DFT results

1. non-crystalline In-Ga oxide of metal composition In:Ga = 1:2, Ga atom (bonded to 5 O; 2.70 Å from the defect) at an O vacancy holding two H (charge 0; as two H on metals; the missing O was bonded to 3 Ga; nearest metals Ga at 1.9 Å, Ga at 2.3 Å, Ga at 2.4 Å, Ga at 2.9 Å and Ga at 3.0 Å): r2SCAN meta-GGA (remark: such values missed their lab check; a learned potential made the glass; the sign means little, as η is near 1) ⁷¹Ga C_Q -12.2 MHz, electric field gradient asymmetry parameter 0.92
2. amorphous Ga-Zn oxide (Ga:Zn = 2:1), Ga atom (bonded to 4 O; 2.43 Å from the defect) at interstitial H (charge -1; as a hydroxyl; nearest metals Ga at 2.4 Å, Zn at 2.5 Å, Zn at 2.6 Å, Zn at 2.6 Å and Ga at 2.7 Å): r2SCAN meta-GGA (remark: such values missed their lab check; a learned potential made the glass; metals trap two of the electrons; includes a lasting rearrangement of the glass) ⁷¹Ga C_Q 12.2 MHz, electric field gradient asymmetry parameter 0.85
3. a-In–Ga–Zn–O with cation ratio In:Ga:Zn = 4:1:1, Ga atom (bonded to 4 O; 3.73 Å from the defect) at interstitial H (charge -1; as H on metal; nearest metals In at 1.8 Å, In at 2.1 Å, Zn at 3.0 Å, In at 3.1 Å and In at 3.4 Å): LAK on r2SCAN geometries (remark: such values missed their lab check; a learned potential made the glass; usually not the lowest form at this charge) ⁷¹Ga C_Q -7.8 MHz
4. non-crystalline Ga-Zn oxide of metal composition Ga:Zn = 5:1, Ga atom (bonded to 4 O; 3.66 Å from the defect) at interstitial H (charge -1; as a hydroxyl; nearest metals Ga at 2.3 Å, Ga at 2.5 Å, Ga at 2.6 Å, Zn at 2.7 Å and Ga at 2.9 Å): LAK on r2SCAN geometries (remark: such values missed their lab check; a learned potential made the glass; metals trap two of the electrons) ⁷¹Ga C_Q -6.0 MHz
5. a-In–Ga–Zn–O with cation ratio In:Ga:Zn = 1:4:1, Ga atom (bonded to 4 O at 1.82 to 1.92 Å), undefected host, quenched structure no. 7: HSE06 on r2SCAN geometries (remark: such values missed their lab check; a learned potential made the glass) ⁷¹Ga C_Q 16.3 MHz
6. amorphous In-Ga-Zn oxide (In:Ga:Zn = 1:2:1), Ga atom (bonded to 4 O at 1.84 to 1.87 Å) (the lower in coupling of 2 such), defect-free, quenched sample 7: r2SCAN meta-GGA (remark: such values missed their lab check; a learned potential made the glass; the sign means little, as η is near 1) ⁷¹Ga C_Q 9.9 MHz, electric field gradient asymmetry parameter 0.92
7. amorphous InGaZnO4 quenched at 3 K/ps, Ga atom (bonded to 4 O; 2.74 Å from the defect) at an O vacancy (charge +2; the missing O was bonded to 3 Ga; nearest metals Ga at 1.6 Å, Ga at 2.1 Å, Ga at 2.7 Å, Ga at 2.7 Å and In at 3.2 Å): LAK on r2SCAN geometries (remark: such values missed their lab check; a learned potential made the glass; includes a lasting rearrangement of the glass) ⁷¹Ga C_Q 21.1 MHz
8. amorphous form of Ga2O3, Ga atom (bonded to 4 O at 1.78 to 1.96 Å), undefected host, quenched structure no. 6: r2SCAN meta-GGA (remark: such values missed their lab check; a learned potential made the glass) ⁷¹Ga C_Q 33.8 MHz, electric field gradient asymmetry parameter 0.57